1. sanmartinite (O4WZn), +1% [010] uniaxial strain: r²SCAN lowest optical phonon at the zone centre (negative if imaginary) 85.54 cm⁻¹
2. monoclinic GaTe [C2/m]: r²SCAN+D3(BJ) lowest optical phonon at the zone centre (negative if imaginary) 41.08 cm⁻¹
3. TaWPt6 [P-6m2]: GGA-PBEsol lowest optical phonon at the zone centre (negative if imaginary) 80.75 cm⁻¹, resistivity from phonons at 300 K (in the basal plane) 20.19 μΩ cm, resistivity from phonons at 300 K (along c) 50.84 μΩ cm, electron-phonon coupling constant λ 0.264, electrons' mean free path at 300 K 9.439 nm
4. SnSe3 [P4/mmm]: PET-OMat-S (machine-learned potential) lowest optical phonon at the zone centre (negative if imaginary) 47.68 cm⁻¹